Computed values

PrPd2Si (Pnma), (110) surface
functional: DFT (r2SCAN)
surface energy per unit area: 1.2 J m⁻²

Fe3B2 (221) surface (P4/mbm)
functional: DFT (r2SCAN)
surface energy per unit area: 2.9 J m⁻²

ikunolite (Bi4S3) (R-3m), (0001) slab
functional: r²SCAN+D4
surface energy per unit area: 0.2 J m⁻²

YMoO3 (121) surface (Pnma)
functional: r²SCAN+U
surface energy per unit area: 1.6 J m⁻²

Y10NiAl3 (P63/mmc), (11-20) surface
functional: DFT (r2SCAN)
surface energy per unit area: 1.1 J m⁻²

Sc2TeSe2 (001) surface (C2/m)
functional: DFT (r2SCAN)
surface energy per unit area: 0.5 J m⁻²

CuAl3P2Se2 (001) surface (P-4m2)
functional: DFT (r2SCAN)
remark: may be polar
surface energy per unit area: 1.2 J m⁻²

Sc4Zr3O12 (P-1), (01-4) surface
functional: DFT (r2SCAN)
surface energy per unit area: 1.1 J m⁻²